Calculated properties

Mn3Ni3O8 (R-3m); PBE+U; maximum atom-resolved spin moment 4.300 μB
Ba3SnTi2O9 (P4/mmm); DFT-PBE; mean atomic volume 13.6 Å³ per atom